First-principles data

Compound  Space group  Case  Method  Work function [eV]
SrPd5 (11-20) surface  P6/mmm, hexagonal  -  DFT-r2SCAN  4.05
Ac2CuSi2  Cmcm  (010) surface  DFT-r2SCAN  2.34
Th2Rh (110) surface  I4/mcm, tetragonal  -  DFT-r2SCAN  2.88
NbRh3 (0001) surface  P63/mmc, hexagonal  -  DFT-PBE  4.88